First-principles data

r²SCAN gives In$_4$As$_3$PS$_8$Se$_8$ (C2) a formation enthalpy of -0.33 eV atom⁻¹.
LDA predicts that a neutral missing Sc atom (v$_\text{Sc}$) (site 2 of 2) in ScAl$_2$N$_3$ (P3m1) (48-atom cell) (remark: doubtful) has a total spin moment per cell of 3 Bohr magnetons.
SG4 predicts that a neutral missing Sb atom (v$_\text{Sb}$) (site 2 of 3) in Ga$_7$As$_2$Sb$_5$ (I-4m2) (28-atom cell) has a theoretical occupied-unoccupied gap of 0.000 eV.
SCAN+rVV10 gives a neutral missing B atom (v$_\text{B}$) in BaGa$_2$B$_2$O$_7$ (Cmcm) (24-atom cell, from the pure elements) (remark: doubtful: it includes the strain energy of another functional's geometry) an energy of formation of 11.07 eV.
r²SCAN+SOC gives the (001) face of FrRb$_2$TaTe$_4$ (I-42m) (9.2 Å film) (remark: doubtful: it includes the strain energy of another functional's geometry) a surface energy γ of 0.14 J m-2.
r²SCAN+SOC predicts that a neutral missing N atom (v$_\text{N}$) (site 2 of 3) in ordered Hf$_{0.25}$Ti$_{1.75}$N (Imm2) (36-atom cell) has a mean density of states in a window of roughly ±0.4 eV centred on E$_F$ of 0.528 states/eV per atom.
r²SCAN+D4 predicts that a neutral missing I atom (v$_\text{I}$) (6-fold site) in Ba$_4$BiI$_5$ (Immm) (30-atom cell) has a theoretical widest band gap in the vicinity of the Fermi level of 0.957 eV and a theoretical occupied-unoccupied gap of 0.467 eV.
GGA-PBEsol gives BeZn$_3$S$_4$ (P-43m) a formation enthalpy of -0.88 eV atom⁻¹.